First-principles data

ZrHfO4 (Cmmm, no. 65) was studied in DFT (PBE), where its calculated bandgap energy equals 3.63 eV.